According to r²SCAN, monoclinic CoGe (remark: not checked against measurements) has a Co-s fraction of the projected DOS at the Fermi energy of 2 %, a Co-p fraction of the projected DOS at the Fermi energy of 2 %, a Co d contribution to the projected density of states at the Fermi level of 75 %, a Ge-s fraction of the projected DOS at the Fermi energy of 3 % and a Ge-p fraction of the projected DOS at the Fermi energy of 18 %.